DFT results

Crystal & Space group & Case & Functional & WF [eV] \\
\hline
Ga2NiBa & R-3m & (11-20)-oriented surface, 4.1 Å film & PBEsol & 3.24 \\